DFT results

## amorphous InGaZnO$_4$ with a low mass density of 5.53 g cm⁻³, O atom (neighbours Ga at 1.83 Å (which has 4 O), Zn at 1.93 Å (4 O), Zn at 1.95 Å (4 O); H at 2.14 Å; 2.14 Å from the defect) at interstitial H (charge 0; as H on metal; nearest metals Zn at 1.8 Å, In at 2.4 Å, Zn at 2.5 Å, In at 2.9 Å and Ga at 3.2 Å)
LAK on r2SCAN geometries results
remark: a learned potential made the glass; this form is never the stable one in HSE06
isotropic ¹⁷O hyperfine coupling: -88.0 MHz
principal ¹⁷O hyperfine value (smallest in size): -56.0 MHz
principal ¹⁷O hyperfine value (middle in size): -56.0 MHz
principal ¹⁷O hyperfine value (largest in size): -154 MHz

## amorphous In-Ga-Zn-O (In:Ga:Zn = 1:2:1), O atom (neighbours Ga at 1.84 Å (which has 4 O), Zn at 2.02 Å (4 O), In at 2.19 Å (6 O), In at 2.46 Å (5 O); 2.84 Å from the defect) at an O vacancy (charge +1; the missing O was bonded to 1 In, 1 Ga and 1 Zn; nearest metals In at 1.9 Å, Zn at 2.0 Å, Ga at 2.7 Å, Zn at 3.4 Å and Ga at 3.5 Å)
r²SCAN results
remark: not checked against measurements; a learned potential made the glass; it may ionize in a larger cell; this form is never the stable one in HSE06
isotropic ¹⁷O hyperfine coupling: -92.0 MHz
principal ¹⁷O hyperfine value (smallest in size): -82.0 MHz
principal ¹⁷O hyperfine value (middle in size): -82.0 MHz
principal ¹⁷O hyperfine value (largest in size): -111 MHz

## amorphous Ga-Zn oxide (Ga:Zn = 5:1), O atom (neighbours Ga at 1.89 Å (which has 3 O), Ga at 1.95 Å (4 O), Ga at 1.97 Å (6 O), Zn at 2.04 Å (4 O); 2.46 Å from the defect) at an O vacancy (charge +1; the missing O was bonded to 3 Ga and 1 Zn; nearest metals Ga at 1.7 Å, Ga at 2.1 Å, Ga at 2.1 Å, Zn at 2.7 Å and Ga at 3.5 Å)
r²SCAN results
remark: not checked against measurements; a learned potential made the glass; this form is never the stable one in HSE06
isotropic ¹⁷O hyperfine coupling: -56.0 MHz
principal ¹⁷O hyperfine value (smallest in size): -45.6 MHz
principal ¹⁷O hyperfine value (middle in size): -45.7 MHz
principal ¹⁷O hyperfine value (largest in size): -76.7 MHz

## amorphous In-Ga-Zn-O (In:Ga:Zn = 1:1:2), O atom (neighbours Zn at 1.98 Å (which has 4 O), Zn at 1.99 Å (4 O), In at 2.10 Å (5 O), In at 2.38 Å (6 O); 2.43 Å from the defect) at an O vacancy (charge +1; the missing O was bonded to 1 In and 2 Zn; nearest metals Zn at 1.7 Å, Zn at 2.2 Å, In at 2.2 Å, Zn at 2.8 Å and In at 3.2 Å)
HSE06 on r2SCAN geometries results
remark: not checked against measurements; a learned potential made the glass; it may ionize in a larger cell; this form is never the stable one in HSE06
isotropic ¹⁷O hyperfine coupling: -43.7 MHz
principal ¹⁷O hyperfine value (smallest in size): -35.8 MHz
principal ¹⁷O hyperfine value (middle in size): -36.3 MHz
principal ¹⁷O hyperfine value (largest in size): -58.8 MHz